First-principles data

ωB97M-V/C-PCM//B3LYP-D4 predicts that H2O2 + Al(OH)2(NHAlCl2(H2O))(H2O) = AlCl2(OOH)(H2O) + Al(OH)2(NH2)(H2O) (aqueous, left to right) (solutes in molecular (undissociated) form, 1 M in pure water, implicit solvation only) (remark: checked against only a few measurements) has a change in Gibbs energy on reaction at 25 °C of -0.7 kJ/mol.

ωB97M-V/C-PCM//B3LYP-D4 predicts that the reaction of SiHF3 with NH2OH in water to give SiF3(ONH2) and H2 (solutes in molecular (undissociated) form, 1 M in pure water, implicit solvation only) (remark: checked against only a few measurements) has a change in Gibbs energy on reaction at 25 °C of -72.3 kJ/mol.

ωB97M-V/C-PCM//B3LYP-D4 predicts that the aqueous reaction HBr + Cd(OH)(SH)(H2O)2 → H2S + CdBr(OH)(H2O)2 (undissociated molecules at 1 mol/L in pure water, no explicit solvent) (remark: checked against only a few measurements) has a change in Gibbs energy on reaction at 25 °C of -63.9 kJ/mol.

PBE0-D3(BJ)/SMD//B3LYP-D4 gives the reaction of CH3C(O)OOH with GeF2(OH)(SiH3) in water to give CH3COOH and GeF2(OH)(OSiH3) (solutes in molecular (undissociated) form, 1 M in pure water, implicit solvation only) (remark: checked against only a few measurements) a change in Gibbs energy on reaction at 25 °C of -398.9 kJ/mol.